First-principles data

Task: estimate the PBEsol result for ScRbTeSe in P1.
Answer: static dielectric constant ε0 16

Task: estimate the r2SCAN result for the rhenium boride ReB2 in R-3m ((10-10) in-plane biaxial strain of -0.8%).
Answer: calculated energy gap 0.0 eV

Q: What does PET-OMat-S (machine-learned potential) give for TaAg3S3Se in R3m?
A: The VRH shear modulus G is 10.70 GPa, the VRH Young's modulus is 27.65 GPa, the single-crystal elastic constant C11 is 36.89 GPa, the single-crystal elastic constant C12 is 14.50 GPa, the single-crystal elastic constant C13 is 17.00 GPa and the single-crystal elastic constant C33 is 29.31 GPa.

Task: estimate the r2SCAN result for TlCaSeBr in R3m.
Answer: direction-averaged optical dielectric constant 4.875 and static refractive index n(0) averaged over directions 2.208

Q: What does r2SCAN give for Al2GaBAs4 in P3m1?
A: The heat of formation is -0.3 eV per atom.

Task: estimate the HSE06 result for Al3P2As in P3m1 ([1-100] axis strained uniaxially by +1.5%).
Answer: calculated energy gap 2.0 eV

Task: estimate the SevenNet-0 (machine-learned potential) result for ScIn2AlN4 in Cmmm (remark: without LO-TO splitting).
Answer: highest-frequency Γ mode without LO–TO splitting 632 1/cm

Q: What does r2SCAN give for TiHf2GeC4 in P3m1 (remark: doubtful: two programs disagree under PBEsol)?
A: The hole effective mass (harmonic mean over directions) is 1.337 m_0.